Within r2SCAN meta-GGA, HfTcH [P4/nmm] (no spin) is found to have a calculated energy gap of 0.00 eV. Within r2SCAN meta-GGA, ZnAu2Zr [Fm-3m] is found to have a ΔE_f of -0.51 eV per atom. Within r2SCAN+rVV10, PbCs2GeBr6 [P-3m1] is found to have a crystallographic density D_x of 4.65 g/cm³ and a cohesive energy of the solid of 3.09 eV per atom. GaSrAsO [R3m] was studied in an independent-particle absorption spectrum (r2SCAN, shifted to HSE06's gap) (remark: by direct transitions alone, 0.10 eV above the indirect gap), where its threshold energy hν for an absorption coefficient of 1 per micron equals 2.04 eV. RhGaZn3O6 [R3m] was studied in r2SCAN meta-GGA, where its cell volume per atom equals 11.2 Å³ per atom. CsIClF [P2_1/m] was studied in HSE06 hybrid DFT, where its calculated minimum direct band gap equals 3.91 eV. AuTi3B4 [P-6m2] was studied in r2SCAN meta-GGA, where its ΔE_f equals -0.90 eV per atom. NiRhIr [Imm2] was studied in DFT (PBEsol), where its ΔE_f equals 0.00 eV per atom.